Crystal; Symmetry; Theory; Electronic permittivity; Lowest optical vibration at Γ [cm⁻¹]; Highest vibration at Γ, with the longitudinal shift [cm⁻¹]
TaHfLuO6; P212121; HSE06; 4.23; 51; 864